- GeBi3SbSe7 (P3m1): rev-vdW-DF2 density 6.913 g/cm³, mean distance to the nearest neighbour 2.866 Å, lattice constant a 4.113 Å, lattice constant c 22.54 Å, mean distance from the Se site to its first shell of neighbours 2.935 Å